Ru on the Co site at the coincidence interface between B20 CoSi(001) and O-terminated α-quartz SiO2(0001) (solute at an Co site, 3.0 Å from the interface plane, 1.54 nm² of interface per solute atom, matching 8:7 surface unit cells, rotated 0°, SiO2 at 2.9% and 1.8% strain) was studied in r2SCAN (remark: not checked against measurements; an idealized interface, with no sites tried inside the SiO2; the partner has distorted; r2SCAN probably overstates its magnetism; the host has moments that may be an artifact; the interface was relaxed in a higher electronic state), where its segregation energy from substitutional solution in the CoSi bulk (negative when the solute is bound) equals -0.72 eV.